First-principles data

At the WC level, Na3Li3TePo2 (Imm2) (remark: doubtful: it includes the strain energy of another functional's geometry) shows an energy of mixing from Na6TePo2 and Li6TePo2 in the Immm structure of 45.03 meV/atom.